Calculated properties

amorphous SiO₂ surface carrying 4.1 × 10¹⁴ OH/cm², band of the Si-O stretch of OH bonded to Si (mixed with the motion of the slab's own bonds; the lower in wavenumber of 2 such; 2 modes per cell) at the reacting site after the step O-H* + O-HfCl3* → (O)2HfCl2* + HCl (earlier: HfCl4 binds at O-H and loses Cl as HCl), simulation cell of 1.5 nm² | DFT (PBEsol) (remark: not checked against measurements; one small patch, and a learned potential made the glass; the product may have lower forms) | per-cell infrared absorption intensity for light polarized normal to the surface 23 km/mol
stack of MoS2, WS2 and WS2 (bottom to top) in AbA BcB CbC stacking, bottom-up stacking notation, uppercase anions, strained into a commensurate 1×1 cell | DFT (LDA) (remark: not checked against measurements) | lattice constant 3.127 Å | potential step (top vacuum minus bottom vacuum) -39.9 mV | perpendicular 2D polarization P⊥ (positive from bottom to top) -0.353 pC/m
delta-Ni₂Al₃ | hybrid DFT (HSE06) (remark: not checked against measurements) | a-axis ρ₀λ figure of merit in the constant-mean-free-path approximation 11.8 ×10⁻¹⁶ Ω m² | ρλ along the c axis at constant λ 18.9 ×10⁻¹⁶ Ω m² | directionally averaged resistivity–mean free path product, constant-λ approximation 13.5 ×10⁻¹⁶ Ω m²
clean (110) surface of molybdenum, reaction SiH2(NEt2)2 → C8H21N2Si* + H* (by C-H scission; SiH2(NEt2)2 = bis(diethylamino)silane) at a full inhibitor layer of aniline (bound by aniline → C6H6N* + ½ H2; 2.6 per nm²), surface cell area 1.54 nm², p = 10 Pa | transition-state theory on r²SCAN+rVV10 (remark: not checked against measurements; with estimated vibrations) | base-10 logarithm of the Arrhenius A factor for reaction from the adsorbed precursor state in s⁻¹ at 250 °C 11.7 | log k (base 10, k in s⁻¹) for the surface reaction from the adsorbed state at 250 °C -12.3
one Sb atom on free-standing 1L 1H-MoS₂ with a 21.8°-misoriented 5-7 tilt boundary with Mo-Mo bonds | rev-vdW-DF2 on r²SCAN+rVV10 geometries (remark: not checked against measurements; the saddle is unconfirmed) | penetration barrier through the sheet from the landing site 2.43 eV
cleavage of bromine from surface-bound SiBrI₂, with SiI₂ and Br both staying adsorbed, on C54-TiSi₂(111) terminated by silicon | optB88-vdW//rev-vdW-DF2 (remark: the same calculation in rev-vdW-DF2 missed its lab check) | forward activation barrier from the adsorbed reactant 0.15 eV
conversion of surface-bound cyclo[C(CHCH)CHCHCHCHCH] to cyclo[C(CHC)CHCHCHCHCH] by O adatoms, with OH* as co-product, on Ru(101̄5) | harmonic transition-state theory on RPBE//rev-vdW-DF2 | log10 k_fwd (s⁻¹ per site, unit coverages) at 200 °C -0.5 | log10 k_fwd (s⁻¹ per site, unit coverages) at 300 °C 1.9 | log10 k_fwd (s⁻¹ per site, unit coverages) at 400 °C 3.6 | log10(k_rev/s⁻¹) at 300 °C, per site at unit coverages 0.8
BaRh₃Pb₆ in Cmcm, at the r2SCAN equilibrium geometry, lattice constants ordered c < a < b | DFT (PBEsol) | ballistic-limit conductance per cross-sectional area, current crossing the (001) plane 0.425 ×10¹⁵ S/m² | ballistic-limit conductance per cross-sectional area, current crossing the (100) plane 0.259 ×10¹⁵ S/m² | ballistic-limit conductance per cross-sectional area, current crossing the (010) plane 0.0987 ×10¹⁵ S/m² | ballistic-limit conductance per cross-sectional area, current crossing the (110) plane 0.251 ×10¹⁵ S/m² | ballistic-limit conductance per cross-sectional area, current crossing the (101) plane 0.395 ×10¹⁵ S/m² | ballistic-limit conductance per cross-sectional area, current crossing the (011) plane 0.420 ×10¹⁵ S/m²
clean Ge(100)-p(2×2) with buckled dimers, Al atom (in CH3AlCl; bonded to C and Cl, and to 2 Ge of the surface) of reacted AlMe2Cl (split into CH3AlCl (on Ge) and CH3 (on Ge)), adsorbed at a surface density of 0.78 × 10¹⁴ per cm² | r²SCAN ΔSCF on r²SCAN+rVV10 geometries (remark: not checked against measurements; other products may be lower) | Al 2p3/2 binding energy shift relative to Al bonded to 2 C and Cl in gas-phase AlMe2Cl -2.67 eV | initial-state part of the Al 2p3/2 shift (relative to Al bonded to 2 C and Cl in gaseous AlMe2Cl) 0.20 eV | final-state (screening) part of the Al 2p3/2 shift (relative to Al bonded to 2 C and Cl in gaseous AlMe2Cl) -2.87 eV
hydrogenated amorphous silicon carbonitride (a-SiCN:H, 39 at.% H, Si₃₆N₂₂C₂₈H₅₄ cell), one triplet O2 molecule, most favorable site in one cell, center to nearest glass atom 2.89 Å before insertion, shortest contact after insertion 2.73 Å for O–H, no thermal motion | r²SCAN+rVV10 (remark: the glass is a bond-switching model; the search can miss sites where the gas takes an electron or reacts) | total Bader charge of the molecule -0.02 e | retained fraction of the free molecule's spin moment, m/m_free 0.99 | bond distance within the molecule 1.226 Å | Δr_max of the host atoms 0.03 Å | energy cost of deforming the glass 0.00 eV
monoclinic HfO₂ in P2₁/c, Be-for-Hf substitution (Be_{Hf}), minimum-energy configuration at every charge state | DD-r²SCAN (remark: not checked against measurements) | lowest principal value of the defect elastic dipole, q = -2, Fermi energy at the valence-band maximum (expansion positive) -2.5 eV | intermediate principal value of the elastic dipole tensor (positive = expansive) for charge state -2, Fermi level at the VBM 4.9 eV | highest principal component of the elastic dipole tensor, P_max (charge state -2, Fermi level at the valence band maximum, positive for expansion of the host) 12.2 eV
dissociative (e,2e) reaction of gas-phase NbO₂Cl leading to neutral NbO₂ and the Cl⁺ ion | CCSD(T)//ωB97X-D3(BJ) (remark: not checked against measurements; some of this molecule's thresholds have a large triples correction) | thermodynamic energy threshold E_thr at 0 K 17.58 eV
wet-etch step in which H₃PO₄ in water breaks the Ge-Si bond of the SiGe cluster model GeH₂(SiH₃)-SiH₃, direct mechanism with no adduct intermediate, 3 additional explicit waters, etchant concentration 1 mol/L | LC-ωPBE-D3(BJ)/SMD//B3LYP-D4 (remark: this method missed its lab check; ωB97M-V's barriers for Ge and SiGe are far above those from measured etch rates) | Gibbs energy of activation at 25 °C taken as the largest increase from the reactants or any preceding minimum 191.2 kJ/mol | log10(k_Eyring/s⁻¹) per bond at 25 °C with 1 mol/L etchant -20.7
C_N substitutional defect at the 180° DW on (213̄0) in wz-AlN, kinked IDB* (one kink per 2½ cells) advancing by kink motion, +4% biaxial strain in the plane normal to the polar axis, defect charge -1, wall area per defect 83 Å² | LDA on r²SCAN+rVV10 geometries (remark: not checked against measurements) | clean-wall barrier for an equal wall area 0.598 eV
reaction Ru(acac)2(CO)* → Ru(acac)2* + CO* on Al-terminated RuAl(100), acac: acetylacetonate | optB88-vdW//rev-vdW-DF2 (remark: the same calculation in rev-vdW-DF2 missed its lab check; the saddle has no imaginary mode on a rigid slab) | forward activation barrier from the adsorbed reactant 1.55 eV
subsurface interstitial H under the Ir(111) surface, the most weakly bound atom of an adsorbed layer of 15.5 H atoms/nm² (9 per cell), with the others left on the surface, most stable site 2.15 to 4.3 Å deep | rev-vdW-DF2 (remark: this method missed its lab check on pure metals) | energy with respect to surface-adsorbed H 1.34 eV
aniline adsorbed on amorphous Al2O3 with 7.2 OH per nm², adsorbed as the whole molecule, 0.90 per square nanometre | r²SCAN+rVV10 (remark: one small patch, and a learned potential made the glass; the surface is metastable, as it has a lower form) | Q_Bader(adsorbate), net 0.04 e | VL shift upon adsorption -0.63 eV
InCl₂⁻ formation through loss of neutral AsH₃ in DEA to gaseous InCl₂(AsH₃) | r²SCAN-D4//ωB97X-D3(BJ) (remark: not checked against measurements) | thermodynamic energy threshold E_thr at 0 K -2.83 eV
the Σ21 (4-21)[11-2] symmetric tilt grain boundary in bcc W | RPBE (remark: not checked against measurements) | W_sep (work of separation) 4.42 J m-2
oxygen interstitial defect in a-In-Ga-O, In/Ga = 3/1, peroxide site, bond lengths at q = 0: O(1)–Ga 1.95 Å, O(1)–In 2.22 Å, O(2)–Ga 1.93 Å, O(2)–In 2.33 Å | DD-PBE0 (remark: a learned potential made the glass; not checked against measurements, and a related check on crystals missed; one site in one model) | trap depth Ec − Et (0/2-) 0.79 eV | trap level Et − Ev (0/2-) 2.21 eV
AlN(0001), with NH2 on three in four of the top Al atoms and NH3 on the rest, reaction N-H* + MoOCl4 → N-MoOCl3* + HCl, 1.00 nm² cell, gas at 10 Pa | transition-state theory on r²SCAN+rVV10 (remark: this method missed its lab check on sticking probabilities; other bonds change too; the polar slab has an unscreened field) | log10 of the reaction probability per surface collision at 250 °C -4.1
otherwise H-terminated Si(001)-(2×1) with nonrebonded SB steps, reaction AsH2* + H* → AsH* + H2(g) (elimination from an adsorbed fragment; the group's H leaves with the other site's H, and its As atom bonds to that site) at two neighbouring atoms of a step's edge (Si-AsH2 and Si-H), surface supercell of 4.73 nm² | HSE06-D3(BJ)//r²SCAN+rVV10 (remark: not checked against measurements) | E_rxn to fully separated products 0.95 eV | surface reaction energy excluding product desorption 0.87 eV | energy of desorption of the gaseous product 0.08 eV
anatase TiO₂ co-doped with 1 Y and 1 P on Ti sites per 8 formula units, lowest-energy config. found, stress = 0, SG Cm | r²SCAN+rVV10 (remark: not checked against measurements; the anatase cell is partly reconstructed) | O-projected weight of the valence band edge 0.95 | normalised weight w_Ti at the conduction band edge 0.97
exit-channel complex of the gas-phase MoI₄ + AlH(CH₃)₂ → MoHI₃ + Al(CH₃)₂I ligand exchange, on the triplet surface | ωB97M-V//ωB97X-D3(BJ) (remark: not checked against measurements) | enthalpy change from the free reactants at 298 K -120.1 kJ/mol
amorphous oxide with a metal composition of In:Ga:Zn = 2:1:1, O atom (bonded to 1 In, 1 Ga and 1 Zn; to 2 In, 1 Ga and 1 Zn without the defect; 2.73 Å from the defect) at an O vacancy holding one H (charge +1; as H on metal; the missing O was bonded to 2 In and 1 Ga; nearest metals In at 2.1 Å, In at 2.4 Å, Zn at 2.6 Å, Ga at 2.7 Å and Zn at 3.1 Å) | LAK on r²SCAN geometries (remark: such values missed their lab check; a learned potential made the glass) | ¹⁷O quadrupole coupling constant (C_Q) -3.77 MHz
β-phase Si₃N₄ (0001) surface with areal densities of 6.0 NH₂/nm² and 6.0 NH/nm², band of the Si-N stretch of NH2 bonded to Hf and Si (mixed with the motion of the slab's own bonds; 4 modes per cell) at the reacting site after the step N-HfCl3* + NH3 → N-HfCl2(NH2)* + HCl (earlier: HfCl4 binds at N-H and loses Cl as HCl), simulation cell of 1.5 nm² | rev-vdW-DF2 (remark: the product may have lower forms) | bond length averaged over the stretching bonds 1.769 Å
Ruddlesden-Popper form of Ca₄Zr₃O₁₀, P21/c, fully optimized at zero pressure, axes referred to the Ruddlesden-Popper aristotype, a ≤ b | PBEsol on r²SCAN+rVV10 geometries (remark: this method missed its lab check; the Ruddlesden-Popper cell can't hold tilts that may lower it) | optical dielectric constant ε_opt (E ∥ a) 4.46 | ε∞ (E ∥ b) 4.46 | c-axis electronic dielectric constant 4.38
aqueous cleavage of the B-O bond of B(OH)2-OSi(OH)3 (a cluster model of borosilicate glass) by water (helped by F⁻), explicit solvation by 3 further H2O, 1 mol dm⁻³ etchant, by an associative mechanism | ωB97M-V/SMD//B3LYP-D4 (remark: this method missed its lab check) | E_elec(PC) rel. to isolated reactants -70.6 kJ/mol
gas-phase protolysis WH2Cp2 + CH3OH → WH2(CH3O)Cp + CpH | PW6B95-D3(BJ)//ωB97X-D3(BJ) (remark: the same calculation in ωB97M-V missed its lab check on transition metals' reaction enthalpies) | enthalpy of reaction at 298 K 133.5 kJ/mol
α-Ti in P63/mmc, S on Ti's site | RPBE (remark: the same calculation in PBEsol missed its lab check) | lowest eigenvalue of the elastic dipole tensor (positive for lattice expansion) -13.2 eV | intermediate principal elastic dipole component (sign convention: positive = expansive) -8.4 eV | highest principal component of the elastic dipole tensor, P_max (positive for expansion of the host) 7.6 eV
VIr3 in Pm-3m, r2SCAN structure | HSE06 + Boltzmann transport with a constant relaxation time (remark: the same calculation in r2SCAN missed its lab check on Hall coefficients for a constant mean free path) | ordinary Hall coefficient R0 in the weak-field limit at 295 K (negative for electron-like carriers) 3.00 ×10⁻¹⁰ m³/C
gas-phase reaction BaMe2 → BaMe + Me | a collision-limit estimate on ωB97M-V//PBE0-D3(BJ) (remark: not checked against measurements) | upper-limit estimate of log10(k∞ / s⁻¹) at T = 200 °C -6.7 | upper-limit estimate of log10(k∞ / s⁻¹) at T = 300 °C -2.7 | upper-limit estimate of log10(k∞ / s⁻¹) at T = 400 °C 0.1